BaMoO4 (I4_1/a, No. 88) (under an applied pressure of 16 GPa) was studied in HSE06+BSE, where its binding energy of the lowest direct exciton equals 1.714 eV, its energy of the lowest bright exciton equals 4.046 eV and its refractive index at 589 nm with excitons equals 2.057.
Within HSE06+BSE, CO2-III (Cmce, No. 64) ([100] axis strained uniaxially by -1.2%) is found to have a binding energy of the lowest direct exciton of 4.894 eV and a refractive index at 589 nm with excitons of 1.505. Experimentally, unstrained CO2 (solid, Pa-3) has a refractive index of 1.41 (at 589 nm).